DFT results

With WC, we obtain for M'-LuTaO4 (space group P2/c) an energy relative to the P-4m2 structure of -161.9 meV/atom. With PBE, we obtain for TeMoO$_6$ (space group Pmm2, #25) (P = 6 GPa) a longest distance from Te to its first shell of neighbours of 1.916 Å and a change in volume of -3.689 %. With r2SCAN, we obtain for SiSn (space group Pmma) (remark: doubtful) a density of states within about 0.2 eV of the Fermi level of 0.035 states/eV per atom. Calculations on Ag$_3$In$_3$Sn$_2$ (space group Pm, #6) with PBEsol yield a mean distance from the In site to its 12 nearest neighbours of 3.292 Å. With HSE06@PBE, we obtain for a 2D sheet of MoSSe a computed band gap of 2.25 eV. With SevenNet-l3i5 (machine-learned potential), we obtain for CeC (space group Fm$\bar{3}$m, #225) (lattice fixed to that of CeN) (remark: without LO-TO splitting) a highest zone-center phonon of 295 cm-1. Calculations on SnGe$_6$Pb (space group P3m1, #156) with r2SCAN+rVV10 yield a density of states within about 0.2 eV of the Fermi level of 0.242 states/eV per atom. Calculations on Hf$_4$ZrTa$_5$Si$_6$ (space group P3, #143) with PET-OMAD-S (machine-learned potential) yield a volume of 16.9 Å³/atom. Calculations on Cu$_6$InSn (space group P4/mmm, #123) (ε$_{biax}$ = +0.5% in the (001) plane) with PBE yield a density of states within about 0.2 eV of the Fermi level of 0.305 states/eV per atom and a mean in-plane stress, positive in tension of 0.799 GPa. Calculations on MnFe$_2$Ni$_9$ (space group Cmmm, #65) (ε$_{biax}$ = -1% in the (001) plane) with PBEsol yield a volume of 10.6 Å³/atom. With PBE, we obtain for ZnO (space group P63mc) a formation energy of -1.42 eV/atom. In the lab, ZnO (zincite, P63mc) shows a formation enthalpy of -83.7 kcal/mol, or -1.81 eV/atom (298 K). Calculations on berndtite (SnS$_2$) (space group P$\bar{3}$m1, #164) with optB88-vdW yield a volume of 23.4 Å³/atom.